Relaxed structures from a DFT study of the gas-phase ligand exchange GaH2F + AlH3 → GaH3 + AlH2F

They can include metastable forms and fragments. Learned potentials proposed many of the starting structures.

The products' complex (1 Al, 1 F, 1 Ga and 5 H atoms, singlet), relaxed in ωB97X-D3(BJ):
8
pbc="F F F"
Ga -0.945 0.662 -0.631
F 2.383 -0.599 -0.065
H 0.231 0.979 0.619
H -0.493 1.382 -1.926
Al 0.875 -0.636 0.62
H 0.562 -1.41 1.946
H -0.288 -0.954 -0.634
H -2.325 0.577 0.071

The reactants' complex (1 Al, 1 F, 1 Ga and 5 H atoms, singlet), relaxed in ωB97X-D3(BJ):
8
pbc="F F F"
Ga 0.796 0.349 -0.901
F 2.054 1.369 -0.209
H 0.75 -0.01 -2.401
H 0.627 -0.985 0.191
Al -0.879 -0.411 0.885
H -0.693 0.931 -0.229
H -0.631 0.082 2.357
H -2.024 -1.325 0.306
